compound; system; method; remark; ligand-uptake reaction energy [eV]
fluorinated (-111)-oriented slab of monoclinic ZrO2 with 18.0 × 10¹⁴ fluorine atoms per cm²; reaction ZrI3* + F* + HI(g) → ZrI4* + HF(g) at a top Zr atom (originally bonded to already come out onto the surface, 6.4 Å from its site, and has 6 F), 1.33 nm² supercell with the surface rebuilt; ωB97M-V//r²SCAN+rVV10; "not checked against measurements; a state may be metastable; includes a rearrangement of the surface; the surface has many rebuilt forms, and lower ones may exist; the surface is metastable, as it has a lower form"; 0.48
GaF3(01-12) at its fivefold site; reaction Ga* + F* + Hacac(g) → Ga(acac)* + HF(g) at a top Ga atom (originally bonded to 5 F), 2.01 nm² cell; HSE06-D3(BJ)//r²SCAN+rVV10; not checked against measurements; -1.16
clean surface of amorphous Al2O3; reaction AlCl3* + TMEDA(g) → AlCl3(TMEDA)* (TMEDA = tetramethylethylenediamine) at a top Al atom (originally bonded to 3 O), A = 1.11 nm² per surface cell; RPBE//r²SCAN+rVV10; "not checked against measurements; a state may be metastable; one patch of a glass that a learned potential made"; 0.18
(100) crystal plane of beta-phase ZrF4, as a surface; reaction Zr* + pyridine(g) → Zr(py)* (py = pyridine) at a top Zr atom (originally bonded to 6 F), A = 1.54 nm² per surface cell; RPBE//r²SCAN+rVV10; not checked against measurements; -0.45
(0001) facet of LaF3; reaction La* + NMe3(g) → La(NMe3)* at a top La atom (originally bonded to 9 F), A = 1.33 nm² per surface cell; rev-vdW-DF2//r²SCAN+rVV10; not checked against measurements; -0.85
clean β-Ga2O3(010) surface; reaction Ga(HCOO)* + HCOOH(g) → Ga(HCOO)2* + H* (on O) at a top Ga atom (originally bonded to 3 O), A = 1.37 nm² per surface cell; RPBE//r²SCAN+rVV10; "not checked against measurements; a state may be metastable; the surface is metastable, as it has a lower form"; -1.51
β-ZrF4(100) with one added ZrF4 unit; reaction Zr(PMe3)* + PMe3(g) → Zr(PMe3)2* at the added Zr atom (originally bonded to 6 F), 1.54 nm² cell; r²SCAN+rVV10; "not checked against measurements; a state may be metastable"; -1.16
alpha-cristobalite SiO2 (101) surface bearing 4.9 F per square nanometre; reaction Si* + F* + CH3OH(g) → Si(OCH3)* + HF(g) at a top Si atom (originally bonded to 3 O and 1 F), A = 1.63 nm² per surface cell; ωB97M-V//r²SCAN+rVV10; not checked against measurements; 0.22
bare (111) facet of bixbyite-structured In2O3; reaction InCl3* + NH3(g) → InCl3(NH3)* at a top In atom (originally bonded to 5 O), A = 1.78 nm² per surface cell; ωB97M-V//r²SCAN+rVV10; "not checked against measurements; a state may be metastable; the last uptake includes an O atom's return to its site"; -0.92
non-crystalline HfF4; reaction Hf(acac)2* + F* + Sn(acac)2(g) → Hf(acac)3* + SnF(acac)(g) at a top Hf atom (originally bonded to 6 F), A = 1.39 nm² per surface cell; r²SCAN+rVV10; "not checked against measurements; a state may be metastable; crowded by its periodic images; includes a rearrangement of the surface; one site of one small amorphous model"; 0.20
chlorinated monoclinic HfO2(-111), with 9.2 Cl per nm²; reaction Hf* + CO(g) → Hf(CO)* at a top Hf atom (originally bonded to 4 O and 3 Cl), 1.31 nm² cell; rev-vdW-DF2//r²SCAN+rVV10; "not checked against measurements; includes the strain of a crowded layer; may include a rearrangement of the surface"; -0.90
bare hexagonal La2O3(0001); reaction La(OCH3)2* + CH3OH(g) → La(OCH3)3* + H* (on O) at a top La atom (originally bonded to 6 O), 1.20 nm² cell; r²SCAN+rVV10; not checked against measurements; -1.53
α-AlF3(01-12) at its fivefold site; reaction Al(C2H5)2* + F* + Zn(C2H5)2(g) → Al(C2H5)3* + ZnF(C2H5)(g) at a top Al atom (originally bonded to 5 F), 1.92 nm² cell; rev-vdW-DF2//r²SCAN+rVV10; "not checked against measurements; a state may be metastable"; 1.11
(110) facet of NiF2; reaction Ni(CH3)* + F* + Al(CH3)3(g) → Ni(CH3)2* + AlF(CH3)2(g) at a top Ni atom (originally bonded to 5 F), A = 1.20 nm² per surface cell; HSE06-D3(BJ)//r²SCAN+rVV10; "not checked against measurements; includes a rearrangement of the surface"; 0.91
GaN(0001), with three Cl for every four top Ga atoms; reaction Ga* + Cl* + Hhfac(g) → Ga(hfac)* + HCl(g) at a top Ga atom (originally bonded to 3 N and 2 Cl), A = 1.05 nm² per surface cell; RPBE//r²SCAN+rVV10; "not checked against measurements; the polar slab has an unscreened field"; 1.93
non-crystalline AlOF; reaction Al(NH3)* + NH3(g) → Al(NH3)2* at a top Al atom (originally bonded to 4 F and 2 O), 1.39 nm² supercell with the surface rebuilt; ωB97M-V//r²SCAN+rVV10; "not checked against measurements; a state may be metastable; one site of one small amorphous model"; -0.23